[r²SCAN] Ba3MoO6 (C2/m): min. Ba–1NN distance = 2.582 Å, first-shell Ba bond distance (max.) = 2.752 Å